CoPt5 (P4/mmm, tetragonal)
functional: BEEF-vdW
remark: doubtful
formation energy: -0.04 eV/atom